Pd at the Mo(110)/TiN(111) coincidence interface with Ti-terminated TiN, one solute per 0.98 nm² of interface, lattice-matched at 14:13 surface cells with a 0.8° twist, mismatch strain of 0.2% and -2.7% taken up by TiN by RPBE (remark: the same calculation in r2SCAN missed its lab check; an idealized interface, with no sites tried inside the TiN) -> Rice-Wang change in the work of separation per solute atom (negative if embrittling) (solute on the TiN fracture surface) -0.98 eV
Mo(V) Σ3 (111)/[1-10] symmetric tilt grain boundary, bcc Mo host with V at the boundary, A = 0.69 nm² per solute by RPBE (remark: only its sign in r2SCAN was checked against measurements) -> Rice-Wang change in the work of separation per solute atom (negative if embrittling) (solute left where the cleavage finds it) 0.17 eV
tungsten at the coincidence interface joining Ir(111) to a graphene bilayer, one solute in every 0.83 nm², 13:16 surface cells coincident, 13.9° twist, graphene lattice strained by -0.5% and -0.5% by r2SCAN+rVV10 (remark: the same calculation in r2SCAN missed its lab check; an idealized interface, with no sites tried inside the graphene) -> Rice-Wang change in the work of separation per solute atom (negative if embrittling) (solute on the graphene fracture surface) 9.40 eV, change in the work of separation per area (solute on the graphene fracture surface) 1.82 J/m²
Cu substituting for Mo at the coincidence interface of tetragonal MoSi2(110) with Ta-terminated WC-type TaN(0001), one solute per 0.71 nm² of interface, lattice-matched at 4:9 surface cells with a 0.1° twist, mismatch strain of 2.8% and 2.5% taken up by TaN by DFT-PBEsol (remark: the same calculation in r2SCAN missed its lab check; an idealized interface, with no sites tried inside the TaN; the conductor would break within itself first) -> Rice-Wang change in the work of separation per solute atom (negative if embrittling) (solute on the MoSi2 fracture surface) -0.60 eV